Simulation summary

LAK on r²SCAN geometries predicts that the P42/mnm phase of SnO₂ containing 1.7×10²¹ hydrogen atoms per cm³ in place of 3.12% of its oxygen atoms (non-SOC calculation, ordered array of neutral impurities, host at its undoped r2SCAN lattice constants) (remark: not checked against measurements) has a Bloch character of the unfolded band at the Fermi energy of 67 %, a contribution of hydrogen orbitals to the band on the Fermi surface (FS) of 0.8 % and a projection of the pristine host band onto the atom the dopant replaces, at the Fermi surface of 1.4 %.
TASK on r²SCAN geometries predicts that c-Ge (Fd-3m) containing 1.4×10²¹ Te atoms per cm³ on lattice sites (3.12 at.%) (periodic neutral impurities, r2SCAN lattice of the undoped host, spin-orbit coupling neglected, conduction band minimum taken at the L point) (remark: not checked against measurements; the band is ill-defined at some k-points) has a Bloch character of the unfolded band at the Fermi energy of 63 %, a contribution of tellurium orbitals to the band on the Fermi surface (FS) of 12 % and a projection of the pristine host band onto the atom the dopant replaces, at the Fermi surface of 3.1 %.
r²SCAN on r²SCAN+rVV10 geometries predicts that 2H-WS₂:N (P63/mmc, [N] = 7.7×10²⁰ cm⁻³, 2.08% of S sites) (bulk layered host at its undoped r2SCAN+rVV10 lattice constants, regularly spaced neutral dopants, without spin-orbit effects) (remark: not checked against measurements) has a Bloch character of the unfolded band at the Fermi energy of 58 %, a contribution of nitrogen orbitals to the band on the Fermi surface (FS) of 11 % and a projection of the pristine host band onto the atom the dopant replaces, at the Fermi surface of 0.7 %.
LAK on r²SCAN geometries gives InP (F-43m) with 6.25% of the P atoms replaced by Ge (1.2×10²¹ cm⁻³) (periodic dopant array, charge state q = 0, cell fixed to the undoped r2SCAN+rVV10 lattice, no SOC) (remark: not checked against measurements) a Bloch character of the unfolded band at the Fermi energy of 58 %, a contribution of germanium orbitals to the band on the Fermi surface (FS) of 17 % and a projection of the pristine host band onto the atom the dopant replaces, at the Fermi surface of 4.6 %.
HSE06 on r²SCAN+rVV10 geometries predicts that niobium-doped 2H-MoTe₂ (P63/mmc) at a doping concentration of 1.6×10²¹ cm⁻³ (12.5% of Mo sites) (bulk layered host at its undoped r2SCAN+rVV10 lattice constants, regularly spaced neutral dopants, without spin-orbit effects) (remark: not checked against measurements; the band is ill-defined at some k-points) has a Bloch character of the unfolded band at the Fermi energy of 73 %, a contribution of niobium orbitals to the band on the Fermi surface (FS) of 10 % and a projection of the pristine host band onto the atom the dopant replaces, at the Fermi surface of 9.9 %.
DFT (r2SCAN) gives 4H-SiC (P63mc) at a substitutional P doping level of 3.8×10²⁰/cm³ (0.781% of C lattice sites) (periodic supercell, dopant charge state q = 0, k site next to 4 Si, undoped r2SCAN cell parameters, site point group 3m, SOC not included) (remark: not checked against measurements; another form is close in energy, and other methods may prefer it) a Bloch character of the unfolded band at the Fermi energy of 70 %, a contribution of phosphorus orbitals to the band on the Fermi surface (FS) of 2.2 % and a projection of the pristine host band onto the atom the dopant replaces, at the Fermi surface of 0.4 %.
HSE06 on r²SCAN geometries predicts that P63mc ZnO containing 2.6×10²¹ cm⁻³ of H_O substitutional defects (6.25% of O sites) (regular array of uncharged dopant atoms, r2SCAN-optimized cell of the undoped host, site point group 3m, spin-orbit effects omitted) (remark: not checked against measurements; another form is close in energy, and other methods may prefer it) has a Bloch character of the unfolded band at the Fermi energy of 61 %, a contribution of hydrogen orbitals to the band on the Fermi surface (FS) of 2.1 % and a projection of the pristine host band onto the atom the dopant replaces, at the Fermi surface of 3.6 %.
LAK on r²SCAN geometries predicts that Bi-doped 3C-SiC (F-43m) with 3.12% of the C sites substituted (1.5×10²¹ cm⁻³) (non-SOC calculation, ordered array of neutral impurities, host at its undoped r2SCAN lattice constants) (remark: not checked against measurements) has a Bloch character of the unfolded band at the Fermi energy of 62 %, a contribution of bismuth orbitals to the band on the Fermi surface (FS) of 6.4 % and a projection of the pristine host band onto the atom the dopant replaces, at the Fermi surface of 0.8 %.
LAK on r²SCAN geometries predicts that InP (F-43m) with 6.25% of the P atoms replaced by Si (1.2×10²¹ cm⁻³) (periodic dopant array, charge state q = 0, cell fixed to the undoped r2SCAN+rVV10 lattice, no SOC) (remark: not checked against measurements) has a Bloch character of the unfolded band at the Fermi energy of 65 %, a contribution of silicon orbitals to the band on the Fermi surface (FS) of 12 % and a projection of the pristine host band onto the atom the dopant replaces, at the Fermi surface of 4.6 %.
HSE06 on r²SCAN geometries predicts that Te-doped 3C-SiC (F-43m) with 3.12% of the C sites substituted (1.5×10²¹ cm⁻³) (non-SOC calculation, ordered array of neutral impurities, host at its undoped r2SCAN lattice constants) (remark: not checked against measurements) has a Bloch character of the unfolded band at the Fermi energy of 56 %, a contribution of tellurium orbitals to the band on the Fermi surface (FS) of 5.6 % and a projection of the pristine host band onto the atom the dopant replaces, at the Fermi surface of 0.9 %.
TASK on r²SCAN geometries predicts that B-doped 4H-SiC (P6₃mc, 1.0×10²¹ cm⁻³, 2.08% of C sites substituted) (periodic supercell, dopant charge state q = 0, k site next to 4 Si, undoped r2SCAN cell parameters, site point group 3m, SOC not included) (remark: not checked against measurements; another form is close in energy, and other methods may prefer it) has a Bloch character of the unfolded band at the Fermi energy of 61 %, a contribution of boron orbitals to the band on the Fermi surface (FS) of 14 % and a projection of the pristine host band onto the atom the dopant replaces, at the Fermi surface of 1.5 %.
LAK on r²SCAN geometries gives Si3Ge (P-4m2) with In on 12.5% of the Ge sites (1.5×10²¹ cm⁻³) (ordered alloy, periodic array of neutral dopants, at the undoped r2SCAN lattice, no spin-orbit coupling) (remark: not checked against measurements) a Bloch character of the unfolded band at the Fermi energy of 64 %, a contribution of indium orbitals to the band on the Fermi surface (FS) of 13 % and a projection of the pristine host band onto the atom the dopant replaces, at the Fermi surface of 4.2 %.